Computed values

| Crystal | Theory | Remark | Result |
|---|---|---|---|
| melt-quenched amorphous Si–C–N–H (30 at.% Si, 41 at.% C, 9 at.% N and 20 at.% H, ρ = 2.098 g/cm³) | r2SCAN+rVV10 | a learned potential made the glass | harmonic heat capacity (100 K) 0.211 J/(g K); harmonic heat capacity (150 K) 0.387 J/(g K); harmonic heat capacity (200 K) 0.554 J/(g K); harmonic heat capacity (250 K) 0.704 J/(g K); harmonic heat capacity (300 K) 0.834 J/(g K); harmonic heat capacity (400 K) 1.03 J/(g K) |
| a-Fe₀.₇₆Co₀.₁₂B₀.₁₂ | DFT-r2SCAN | a learned potential made the glass | harmonic heat capacity (500 K) 0.469 J/(g K); harmonic heat capacity (600 K) 0.475 J/(g K) |
| amorphous W65Si29Al6 | DFT-r2SCAN | a learned potential made the glass; some cells are partly ordered | harmonic heat capacity (100 K) 0.110 J/(g K); harmonic heat capacity (150 K) 0.141 J/(g K); harmonic heat capacity (200 K) 0.158 J/(g K); harmonic heat capacity (250 K) 0.169 J/(g K); harmonic heat capacity (300 K) 0.175 J/(g K); harmonic heat capacity (400 K) 0.182 J/(g K) |
| melt-quenched amorphous Al₀.₅₂Ta₀.₁₈Ti₀.₁₇Si₀.₁₃O₁.₈₃ | r2SCAN+rVV10 | a learned potential made the glass | harmonic heat capacity (500 K) 0.678 J/(g K); harmonic heat capacity (600 K) 0.712 J/(g K) |